Computed values

* CsCl-type LuZn: r2SCAN phonon-limited resistivity at 300 K along the best direction in r2SCAN 19.95 μΩ cm, ratio of the highest to the lowest resistivity by direction in r2SCAN 1, phonon-limited resistivity at 77 K by Ziman's formula in r2SCAN 3.72 μΩ cm, rise of the phonon-limited resistivity with temperature at 300 K in r2SCAN 0.35 % per K, Drude lifetime of the electrons at 300 K 9.0 fs, plasma energy in r2SCAN 5.21 eV
* CaZnSi (space group P63/mmc): r2SCAN phonon-limited resistivity at 300 K along the best direction in r2SCAN 67.45 μΩ cm, ratio of the highest to the lowest resistivity by direction in r2SCAN 1.87, phonon-limited resistivity at 77 K by Ziman's formula in r2SCAN 10.66 μΩ cm, rise of the phonon-limited resistivity with temperature at 300 K in r2SCAN 0.37 % per K, Drude lifetime of the electrons at 300 K in r2SCAN 27.2 fs, plasma energy in r2SCAN 1.50 eV
* tetragonal LuGaAl2 (space group P4/mmm, No. 123): r2SCAN phonon-limited resistivity at 300 K along the best direction in r2SCAN 8.67 μΩ cm, ratio of the highest to the lowest resistivity by direction in r2SCAN 1.11, phonon-limited resistivity at 77 K by Ziman's formula in r2SCAN 1.28 μΩ cm, rise of the phonon-limited resistivity with temperature at 300 K in r2SCAN 0.37 % per K, Drude lifetime of the electrons at 300 K in r2SCAN 12.5 fs, plasma energy in r2SCAN 6.48 eV
* rhombohedral ScHfP2 (space group R-3m, No. 166): r2SCAN phonon-limited resistivity at 300 K along the best direction in r2SCAN 16.73 μΩ cm, ratio of the highest to the lowest resistivity by direction in r2SCAN 1.07, phonon-limited resistivity at 77 K by Ziman's formula in r2SCAN 2.30 μΩ cm, rise of the phonon-limited resistivity with temperature at 300 K in r2SCAN 0.38 % per K, Drude lifetime of the electrons at 300 K in r2SCAN 9.3 fs, plasma energy in r2SCAN 5.56 eV
* Sc3AlBr3 (space group Pm-3m): r2SCAN phonon-limited resistivity at 300 K along the best direction in r2SCAN 31.12 μΩ cm, ratio of the highest to the lowest resistivity by direction in r2SCAN 1, phonon-limited resistivity at 77 K by Ziman's formula in r2SCAN 4.04 μΩ cm, rise of the phonon-limited resistivity with temperature at 300 K in r2SCAN 0.38 % per K, Drude lifetime of the electrons at 300 K in r2SCAN 22.0 fs, plasma energy in r2SCAN 2.67 eV
* tetragonal Li2PtAu (space group P4/mmm, No. 123): r2SCAN phonon-limited resistivity at 300 K along the best direction in r2SCAN 3.01 μΩ cm, ratio of the highest to the lowest resistivity by direction in r2SCAN 3.25, phonon-limited resistivity at 77 K by Ziman's formula in r2SCAN 0.73 μΩ cm, rise of the phonon-limited resistivity with temperature at 300 K in r2SCAN 0.363 % per K, Drude lifetime of the electrons at 300 K in r2SCAN 21.5 fs, plasma energy in r2SCAN 7.62 eV
* hexagonal molybdenum mononitride (MoN) (space group P63/mmc, No. 194): r2SCAN phonon-limited resistivity at 300 K along the best direction in r2SCAN 14.04 μΩ cm
* hexagonal BaAu5 (space group P6/mmm, No. 191): r2SCAN phonon-limited resistivity at 300 K along the best direction in r2SCAN 16.14 μΩ cm, ratio of the highest to the lowest resistivity by direction in r2SCAN 2.7, phonon-limited resistivity at 77 K by Ziman's formula in r2SCAN 6.53 μΩ cm, rise of the phonon-limited resistivity with temperature at 300 K in r2SCAN 0.338 % per K, Drude lifetime of the electrons at 300 K in r2SCAN 5.5 fs, plasma energy in r2SCAN 5.65 eV